DFT results

Task: estimate the DFT-PBEsol result for ordered PbSe$_{0.5}$Te$_{0.5}$ [P$\bar{1}$] (remark: doubtful: it relaxed to a cell whose proportions differ from the given one's by over 8%).
Answer: cell volume per atom 31 Å^3/atom